| crystal | space group | system | functional | remark | result |
|---|---|---|---|---|---|
| Cd1 Cu2 S1 Se3 Sn1 | Cm | uniaxially strained by +3% along [010] | MACE-MPA-0 (machine-learned potential) | - | lowest optical phonon frequency at Γ (imaginary shown as negative) 51.72 cm-1 |
| As4 Cd1 Ga2 Ge1 | I-42m | fixed CdGa2SnAs4 cell | PBE0-1/3 | - | computed energy gap 1.53 eV |
| niobium dioxide | Pa-3 | - | GGA-PBEsol | - | DOS within ~0.4 eV of E_F 0.809 states/eV per atom |
| RbYS2 | P63/mmc | +2.25% biaxial strain in the (10-10) plane, other dimensions held | GGA-PBEsol | without LO-TO splitting | maximum zone-center phonon frequency (no LO-TO splitting) 296 cm-1 |
| Ge2Si2C | R3m | +1.2% biaxial strain in the (0001) plane | optB88-vdW | - | computed energy gap 0.00 eV |
| Al1 Co2 Ta1 | P4/mmm | - | HSE | without LO-TO splitting | maximum zone-center phonon frequency (no LO-TO splitting) 360 cm-1 |
| P1 Si1 Ta1 | P4/nmm | - | GGA-PBEsol | - | in-plane ρ_0 × λ (⊥ c) 33.73 10⁻¹⁶ Ω m²; c-axis resistivity scaling figure of merit (ρ_0λ) 31.74 10⁻¹⁶ Ω m²; Voigt-Reuss-Hill Poisson ratio ν_VRH 0.254; aggregate compressional wave velocity V_P 6.151 km/s; polycrystalline shear wave velocity 3.533 km/s; elastic-constant Debye temperature T_D 475.7 K |
| wurtzite SiGe | P6_3mc | - | GFN1-xTB (tight binding) | - | volume per atom 23.2 Å³ per atom |
| B2 Ga2 In3 P7 | R3m | - | MS1 | doubtful: it includes the strain energy of another functional's geometry | enthalpy of formation -0.03 eV per atom |
| Al1 C4 Hf2 Ta1 | Pmmm | - | GGA-PBEsol | - | DOS within ~0.2 eV of E_F 0.125 states/eV per atom; Hill shear modulus 175.2 GPa; E_VRH 425.3 GPa; Voigt-Reuss-Hill Poisson ratio ν_VRH 0.214; aggregate compressional wave velocity V_P 6.558 km/s; polycrystalline shear wave velocity 3.957 km/s |
| Al2 Cu2 Pd1 Pt1 Ti2 | P-4m2 | - | SG4 | - | volume per atom 14.1 Å³ per atom |
| La2 Rh1 Sc1 Zn2 | I4/mmm | - | DFT-LDA | doubtful: it includes the strain energy of another functional's geometry | enthalpy of formation -0.35 eV per atom |
| Mg4 N6 Nb1 Ta1 | Cm | - | PET-MAD-S 1.6 (machine-learned potential) | - | elastic-constant Debye temperature T_D 462.6 K |
| C2 Nb1 Zr1 | R-3m | - | GGA-PBEsol | - | in-plane ρ_0 × λ (⊥ c) 11.39 10⁻¹⁶ Ω m²; c-axis resistivity scaling figure of merit (ρ_0λ) 10.10 10⁻¹⁶ Ω m² |
| Pb4 S1 Se4 Zn1 | R3m | - | PBE0 | - | computed minimum direct energy gap 2.476 eV |
| silver thiophosphate | P-43m | - | LDA+SOC | doubtful: it includes the strain energy of another functional's geometry | enthalpy of formation -0.17 eV per atom |
| Ge2 La1 Nb1 O8 | I-4m2 | - | GGA-PBEsol | - | elastic stiffness coefficient c33 398.1 GPa; elastic stiffness coefficient c44 50.27 GPa; Voigt-Reuss-Hill Poisson ratio ν_VRH 0.341; aggregate compressional wave velocity V_P 6.795 km/s; polycrystalline shear wave velocity 3.340 km/s; elastic-constant Debye temperature T_D 479.1 K |
| Br2 Cl1 Cs3 | Cmcm | - | DD-r²SCANH | - | computed energy gap 7.50 eV |
| Ga1 In3 Li4 | P4/mmm | - | HSE03 | doubtful | DOS within ~0.2 eV of E_F 0.260 states/eV per atom |
| Hf1 O4 Zn2 | C2/m | under biaxial strain of +0.5% in the (010) plane | GGA-PBEsol | - | computed minimum direct energy gap 2.716 eV |
| TaNb3C2As2 | P3m1 | on the lattice of TaNb3C2P2 | GGA-PBEsol | - | DOS within ~0.2 eV of E_F 0.311 states/eV per atom |
| GaPO2S2 | P1 | - | WC | - | volume per atom 18.4 Å³ per atom |
| Cu1 Rb1 Te1 | P-6m2 | fixed KCuTe cell | r²SCAN | - | computed energy gap 1.09 eV |
| Al1 Ga3 O4 | C2 | - | GGA-PBEsol | - | static relative permittivity 15.3 |
| Ba2 Cd2 Cu4 Hg1 Zn1 | C222 | - | GGA-PBEsol | - | volume per atom 21.5 Å³ per atom |
| Li2SrO2 | P-3m1 | - | SevenNet-l3i5 (machine-learned potential) | - | elastic stiffness coefficient c44 53.69 GPa; Voigt-Reuss-Hill Poisson ratio ν_VRH 0.228; aggregate compressional wave velocity V_P 6.136 km/s; polycrystalline shear wave velocity 3.644 km/s; elastic-constant Debye temperature T_D 519.4 K |
| MnP-type nickel monosilicide | Pnma | - | PBEsol+DMFT | - | long-time d-shell moment in the paramagnet (maximum over sites) 0.018 μB; instantaneous d-shell moment (maximum over sites) 0.973 μB; quasiparticle mass enhancement factor m*/m_b 1.106 |
| Al5 Ga2 P4 Sb3 | R3m | - | r²SCAN | - | computed minimum direct energy gap 0.179 eV |
| iron diboride | P6/mmm | fixed MoB2 cell | HSE | - | DOS within ~0.2 eV of E_F 0.201 states/eV per atom; DOS spin polarization near E_F -52.69 %; maximum spin magnetic moment on a single atom 3.497 μB |
| Cd1 Li2 Se4 Si1 | I-42m | - | LMBJ | - | electron band mass 0.27 mₑ |
| In1 N4 Sc2 Y1 | R-3m | - | WC | - | hole effective mass (harmonic mean over directions) 0.399 mₑ |
| Ag4 Pd1 Rh1 | Pmmm | - | N12 | - | net spin moment 0.09 μB/atom |